DFT results

## amorphous SiO2 surface with an OH density of 4.1 nm⁻², reaction Mo(cht)(CO)3 → Mo(cht)(CO)2* + CO (Mo(cht)(CO)3 = tricarbonyl(cycloheptatriene)molybdenum), simulation cell cross-section 1.45 nm²
r²SCAN+rVV10 results
remark: one patch of a glass that a learned potential made; the slab has a lower form
product-state length of the newly formed Mo–O bond: 2.43 angstrom